At the HSE06 level, Ti6Ni3AgAl2 in I4mm, #107 shows a density of states within about 0.4 eV of the Fermi level of 0.769 states/eV per atom.